Computed values

transition-state theory on optB88-vdW//r2SCAN+rVV10 gives the reaction O-H* + HfCl4 → O-HfCl3* + HCl at a full inhibitor layer of pinacolborane (bound by HBpin + H* → BC6H12O2* + H2; 3.3 per nm²) on a-HfO2 with a surface OH coverage of 6.7 per nm² (1.19 nm² cell, gas at 10 Pa) (remark: not checked against measurements; from a constrained structure, not a true saddle; includes a rearrangement of the surface; one patch of a glass that a learned potential made; other bonds change too; the separated products may be too high; the true top may be higher; with estimated vibrations) a log10 of the site-normalized net reaction rate in s⁻¹ at 150 °C, with competing channels neglected of -19.0, a log10 of the site-normalized net reaction rate in s⁻¹ at 250 °C, with competing channels neglected of -15.6 and a log10 of the site-normalized net reaction rate in s⁻¹ at 350 °C, with competing channels neglected of -13.3.